orthorhombic copper germanate (space group Pmma) (-0.5% biaxial strain in the (001) plane) was studied in PBEsol+DMFT (remark: not the ground state), where its largest local d moment surviving at long times in the paramagnet equals 0.861 Bohr magnetons and its largest instantaneous d-shell magnetic moment equals 0.940 Bohr magnetons.

Within PBEsol+DMFT, VWN (space group P31m) is found to have a largest local d moment surviving at long times in the paramagnet of 0.252 Bohr magnetons, a largest instantaneous d-shell magnetic moment of 1.821 Bohr magnetons and an effective mass enhancement of 1.238.

Co2Cu2Ti (space group I4/mmm) was studied in PBEsol+DMFT, where its largest local d moment surviving at long times in the paramagnet equals 1.044 Bohr magnetons, its largest instantaneous d-shell magnetic moment equals 1.659 Bohr magnetons and its effective mass enhancement equals 3.687.

Within PBEsol+DMFT, IrNiSc2 (space group Cmmm) is found to have a largest local d moment surviving at long times in the paramagnet of 0.077 Bohr magnetons, a largest instantaneous d-shell magnetic moment of 1.004 Bohr magnetons and an effective mass enhancement of 1.114.

CdI2-type VI2 (space group P-3m1) (-3% uniaxial strain along [1-100]) was studied in PBEsol+DMFT, where its largest local d moment surviving at long times in the paramagnet equals 3.022 Bohr magnetons and its largest instantaneous d-shell magnetic moment equals 3.117 Bohr magnetons.

Within PBEsol+DMFT, OSe2VY (space group C2/m) (at 5 GPa) is found to have a largest local d moment surviving at long times in the paramagnet of 2.141 Bohr magnetons and a largest instantaneous d-shell magnetic moment of 2.475 Bohr magnetons.

GaIrRhZn (space group F-43m) was studied in PBEsol+DMFT, where its largest local d moment surviving at long times in the paramagnet equals 0.036 Bohr magnetons, its largest instantaneous d-shell magnetic moment equals 1.129 Bohr magnetons and its effective mass enhancement equals 1.051.

Co2Sb2TaV (space group P-4m2) was studied in PBEsol+DMFT, where its largest local d moment surviving at long times in the paramagnet equals 2.028 Bohr magnetons and its largest instantaneous d-shell magnetic moment equals 2.623 Bohr magnetons.